Computed values

[HSE06+D3(BJ)] GeSiO4 [C2/m] (remark: doubtful: it includes the strain energy of another functional's geometry): configurational energy (Pmn21 ordering taken as zero) = -0.411 meV per atom
[GFN1-xTB (tight binding)] GaAlAs₂ [Cm, monoclinic], ordered, space group P3m1: configurational energy (Pmn21 ordering taken as zero) = 1.089 meV per atom
[DFT-r2SCAN] InGaAs₂ [Aem2, orthorhombic]: configurational energy (Pmn21 ordering taken as zero) = -3.455 meV per atom
[PET-OMAD-S (machine-learned potential)] Cu₃PS₄ [Pm, monoclinic]: configurational energy (Pmn21 ordering taken as zero) = 110.6 meV per atom
[PET-OMAD-S+D3(BJ) (machine-learned potential)] W₂S₃Se [Cm, monoclinic]: configurational energy (Pmn21 ordering taken as zero) = 2.379 meV per atom
[DFT (LDA)] Sn₂SSe [Pmc2₁, orthorhombic]: configurational energy (Pmn21 ordering taken as zero) = 1.740 meV per atom